compound; symmetry; case; method; cell volume per atom [Å³/atom]
NbCrPt14; P-1; -; DFT (PBEsol); 15.0
monoclinic C2H6Zn; No. 14; under 1 GPa; r²SCAN+D4; 8.5